trinickel silicide (Ni$_3$Si) [Pm-3m, #221], vacancy-assisted Ti migration, substitutional on the Ni site, paired with V_Ni by PBEsol on r²SCAN geometries (remark: not checked against measurements; an upper bound; activation energies built on it missed their lab check) -> migration barrier (in all three dimensions) 1.13 eV, top of the highest hop in which the guest moves (above the lowest guest-vacancy pair) 0.34 eV
zinc-blende indium phosphide, migration of the Sc$_{In}$–V$_{In}$ pair, path: the lowest for long-range travel, charge -3 by hybrid DFT (HSE06) -> migration barrier 1.65 eV